Simulation summary

When Cu substituting for Pt in free-standing monolayer 1T-PtSe2 is calculated with dielectric-dependent range-separated hybrid r²SCAN (remark: such values missed their lab check), the transition level above valence band (+1/0) is 0.26 eV, the transition level below conduction band (+1/0) is 2.21 eV, the transition level relative to the vacuum level (+1/0) is -6.18 eV, the transition level above valence band (0/-1) is 1.35 eV, the transition level below conduction band (0/-1) is 1.13 eV and the transition level relative to the vacuum level (0/-1) is -5.10 eV.

We ran DD-r²SCAN on Li_{Zn} in monoclinic IGZO (InGaZnO4) (P2/m, #10) (with its cations ordered, in its lowest form at each charge) (remark: not checked against measurements) and found that its transition level above valence band (+1/0) is 0.78 eV, its pressure coefficient of the transition level's height above the valence band (+1/0) is -21 meV/GPa and its pressure coefficient of the transition level's depth below the conduction band (+1/0) is 44 meV/GPa.

When Mg_{i} in monoclinic Al3YN4 (Cm, #8) (an ordered alloy) is calculated with DD-RSH-CAM (remark: a lower state may be missing; this method missed its lab check), the transition level above valence band (+2/0) is 3.52 eV and the transition level below conduction band (+2/0) is 0.75 eV.

We ran HSE06 on r²SCAN geometries on one extra Sb atom in porous carbon-doped silicon oxide (SiCOH) with two methyl groups for each three Si (mean over cells' lowest sites) (remark: not checked against measurements; the glass is a bond-switching model) and found that its transition level above valence band (+2/+1) is 0.96 eV, its transition level above valence band (+1/0) is 3.06 eV and its transition level above valence band (0/-1) is 5.49 eV.

When the (Vac_{Ge}–H_{i}) defect complex in germanium (Ge) (net spin 1 μB at charge 0 and 0 μB at charge -1) is calculated with DD-r²SCAN (remark: the spin is unsure), the transition level above valence band (0/-1) is 0.16 eV and the transition level below conduction band (0/-1) is 0.54 eV.

When N_{i} in 4H-silicon carbide (P6_3mc, #186) (in its lowest form at each charge) is calculated with r²SCAN (remark: not checked against measurements), the transition level above valence band (0/-1) is 1.68 eV, the pressure coefficient of the transition level's height above the valence band (0/-1) is -4 meV/GPa and the pressure coefficient of the transition level's depth below the conduction band (0/-1) is 6 meV/GPa.

When Pb on Ga's site in β-Ga2O3 (C2/m) (on the 4i site with 6 O neighbours at a mean 2.00 Å) is calculated with DD-RSH-CAM (remark: spin-orbit coupling matters here, and is left out; the host's gap may be too wide; this method missed its lab check), the transition level above valence band (+1/-1) is 4.55 eV and the transition level below conduction band (+1/-1) is 1.19 eV.

We ran HSE06 on O on Se's site in alpha-GeSe (Pnma) (remark: a charge may not be stable) and found that its transition level above valence band (0/-2) is 1.35 eV and its transition level below conduction band (0/-2) is 0.01 eV.

We ran rev-vdW-DF2 on Se-substitutional As in freestanding ML 2H-WSe2 (remark: depends on the cell's size; a carrier spreads over the cell; such values missed their lab check) and found that its transition level above valence band (0/-1) is 0.44 eV, its transition level below conduction band (0/-1) is 1.16 eV and its transition level relative to the vacuum level (0/-1) is -4.87 eV.

When C on N's site next to O on N's site in wurtzite AlN (P63mc) (in its lowest form at each charge) is calculated with DD-r²SCAN (remark: the pair may not be bound; not checked against measurements), the transition level above valence band (+2/+1) is 0.67 eV, the pressure coefficient of the transition level's height above the valence band (+2/+1) is -8 meV/GPa and the pressure coefficient of the transition level's depth below the conduction band (+2/+1) is 52 meV/GPa.

We ran rev-vdW-DF2 on an intralayer Ga interstitial in free-standing monolayer GaTe (remark: the same atoms are lower as another defect; one charge is never the lowest in HSE06 (negative U); such values missed their lab check) and found that its transition level above valence band (+1/0) is 1.06 eV, its transition level below conduction band (+1/0) is 0.39 eV, its transition level relative to the vacuum level (+1/0) is -4.44 eV, its transition level above valence band (0/-1) is 0.99 eV, its transition level below conduction band (0/-1) is 0.46 eV and its transition level relative to the vacuum level (0/-1) is -4.51 eV.

We ran r²SCAN on the (Sb_{Si}–N_{i}) defect complex in silicon (Si) (net spin 0 μB at charge +2 and 1 μB at charge +1) (remark: one charge would lose its carrier to a band; this method missed its lab check) and found that its transition level above valence band (+2/+1) is -0.08 eV and its transition level below conduction band (+2/+1) is 0.86 eV.

We ran DD-PBE0 on r²SCAN geometries on a single In interstitial in low-density amorphous SiO2 (mean over cells' lowest sites) (remark: not checked against measurements; the glass is a bond-switching model) and found that its transition level above valence band (+2/+1) is 2.47 eV and its transition level above valence band (+1/0) is 7.92 eV.

We ran HSE06 + a hydrogenic model with r²SCAN's band mass on Sc_{Sn} in alpha-tin monoxide (P4/nmm, #129) (remark: an unsure finite-size correction; less sure for a partly filled d or f shell; this method missed its lab check) and found that its transition level above valence band (+1/0) is 0.33 eV and its transition level below conduction band (+1/0) is 0.01 eV.

We ran HSE06 on Pt on Si's site in alpha-Si3N4 (P31c) (on the 6c site with 4 N neighbours at a mean 1.74 Å) (remark: spin-orbit coupling matters here, and is left out; less sure for a partly filled d or f shell; a charge may not be stable; the host's gap may be too narrow) and found that its transition level above valence band (+2/+1) is 0.27 eV, its transition level below conduction band (+2/+1) is 5.86 eV, its transition level above valence band (-2/-3) is 4.34 eV, its transition level below conduction band (-2/-3) is 1.79 eV, its transition level above valence band (-3/-4) is 4.56 eV and its transition level below conduction band (-3/-4) is 1.57 eV.

We ran r²SCAN+rVV10 on r²SCAN geometries on an extra Ru atom in amorphous sp²-bonded BN (mean over cells' lowest sites) (remark: not checked against measurements; the glass is a bond-switching model) and found that its transition level above valence band (+1/0) is 0.90 eV and its transition level above valence band (0/-1) is 1.67 eV.

When Sb_{Si} in orthorhombic disilicon dinitride oxide (Si2ON2) (Cmc2_1, #36) is calculated with DD-RSH-CAM (remark: the host's gap may be too wide; this method missed its lab check), the transition level above valence band (-1/-3) is 6.83 eV and the transition level below conduction band (-1/-3) is 1.27 eV.

When Ir on Hf's site in HfO2 (Pca21) is calculated with G0W0@r²SCAN + r²SCAN relaxation energies (remark: spin-orbit coupling matters here, and is left out; less sure for a partly filled d or f shell; the host's gap may be too narrow; not converged with the cell's size; not checked against measurements), the transition level above valence band (0/-1) is 2.71 eV and the transition level above valence band (-1/-3) is 4.22 eV.

We ran r²SCAN on interstitial O in amorphous Ga-Zn oxide (Ga:Zn = 1:5) (at a site where it rests at charge 0 as a peroxide ion, with O bonded to Zn at 1.99 Å, Zn at 2.02 Å, and O bonded to Zn at 2.05 Å, Zn at 2.12 Å) (remark: a learned potential made the glass; not checked against measurements, and a related check on crystals missed; one site in one model) and found that its transition level above valence band (0/-2) is 0.31 eV.

When the (Vac_{Zr}–H_{i}) defect complex in tetragonal zirconium silicate (ZrSiO4) (I4_1/amd, #141) (in its lowest form at each charge) is calculated with r²SCAN (remark: not checked against measurements), the transition level above valence band (-1/-3) is 0.95 eV, the pressure coefficient of the transition level's height above the valence band (-1/-3) is 15 meV/GPa and the pressure coefficient of the transition level's depth below the conduction band (-1/-3) is 12 meV/GPa.

We ran DD-RSH-CAM on Mg_{Hf} in orthorhombic HZO (HfZrO4) (Cmmm, #65) and found that its transition level above valence band (+2/+1) is 1.25 eV, its transition level below conduction band (+2/+1) is 5.20 eV, its transition level above valence band (+1/-1) is 1.56 eV, its transition level below conduction band (+1/-1) is 4.89 eV, its transition level above valence band (-1/-2) is 1.72 eV and its transition level below conduction band (-1/-2) is 4.73 eV.

When La on Al's site in GaAl7N8 (Cm) (an ordered alloy, on the 2a site with 4 N neighbours at a mean 1.90 Å) is calculated with HSE06 (remark: less sure for a partly filled d or f shell; the host's gap may be too narrow), the transition level above valence band (+1/0) is 0.59 eV and the transition level below conduction band (+1/0) is 4.64 eV.

We ran HSE06 on Si substituting for S in free-standing monolayer 1T-SnS2 (remark: the same atoms are lower as another defect; such values missed their lab check) and found that its transition level above valence band (+2/+1) is 1.14 eV, its transition level below conduction band (+2/+1) is 1.38 eV, its transition level relative to the vacuum level (+2/+1) is -6.30 eV, its transition level above valence band (+1/0) is 1.41 eV, its transition level below conduction band (+1/0) is 1.11 eV and its transition level relative to the vacuum level (+1/0) is -6.03 eV.

When N_{i} in ceria (cerium dioxide) (Fm-3m, #225) is calculated with DD-RSH-CAM (remark: a lower state may be missing; r2SCAN misplaces the host's 4f levels; the carriers may be the host's own; a charge may not be stable; this method missed its lab check), the transition level above valence band (-1/-3) is 4.58 eV and the transition level below conduction band (-1/-3) is 0.55 eV.

When interstitial B in 2H-MoS2 (P63/mmc) is calculated with DD-RSH-CAM (remark: a lower state may be missing; a charge may not be stable; this method missed its lab check), the transition level above valence band (+3/+1) is 0.06 eV and the transition level below conduction band (+3/+1) is 1.41 eV.

When Ge on Al's site next to a vacancy of O in α-Al2O3 (R-3c) (in its lowest form at each charge) is calculated with r²SCAN (remark: not checked against measurements), the transition level above valence band (0/-1) is 5.27 eV, the pressure coefficient of the transition level's height above the valence band (0/-1) is 24 meV/GPa and the pressure coefficient of the transition level's depth below the conduction band (0/-1) is 26 meV/GPa.

When one excess Sn atom in hydrogenated a-SiN at 20 at.% H (mean over cells' lowest sites) is calculated with r²SCAN (remark: not checked against measurements; the glass is a bond-switching model; the guest binds to a flaw of the glass in some cells; inside a band), the transition level above valence band (+4/+2) is -0.42 eV.

We ran G0W0@r²SCAN + r²SCAN relaxation energies on Se_{O} in alpha-quartz silica (P3_221, #154) (remark: the host's gap may be too narrow; the carriers probably lie mostly on the host's atoms; not converged with the cell's size; not checked against measurements) and found that its transition level above valence band (+1/0) is 3.21 eV.

When Ti_{i} in monoclinic Al7ScN8 (Cm, #8) (an ordered alloy) is calculated with r²SCAN with HSE06 band edges (remark: a lower state may be missing; less sure for a partly filled d or f shell; a charge may not be stable; the host's gap may be too narrow), the transition level above valence band (-1/-3) is 5.22 eV and the transition level below conduction band (-1/-3) is 0.13 eV.

When interstitial Mo in CuAu-ordered GaAlAs2 (P-4m2) (an ordered alloy) is calculated with r²SCAN with HSE06 band edges (remark: a lower state may be missing; less sure for a partly filled d or f shell), the transition level above valence band (+2/+1) is 0.38 eV, the transition level below conduction band (+2/+1) is 1.47 eV, the transition level above valence band (+1/0) is 0.86 eV and the transition level below conduction band (+1/0) is 0.99 eV.

When P substituting for Se in free-standing monolayer 1T-SnSe2 is calculated with dielectric-dependent range-separated hybrid r²SCAN (remark: the same atoms are lower as another defect; one charge is never the lowest in HSE06 (negative U); such values missed their lab check), the transition level above valence band (+1/0) is 1.30 eV, the transition level below conduction band (+1/0) is 1.06 eV and the transition level relative to the vacuum level (+1/0) is -5.74 eV.

When the (Vac_{Ge}–F_{i}) defect complex in zinc-blende SiGe (F-43m, #216) (an ordered alloy, net spin 0 μB at charge +1 and 1 μB at charge 0) is calculated with HSE06 (remark: the same atoms are lower as another defect; one charge is never the lowest (negative U)), the transition level above valence band (+1/0) is 0.13 eV and the transition level below conduction band (+1/0) is 0.96 eV.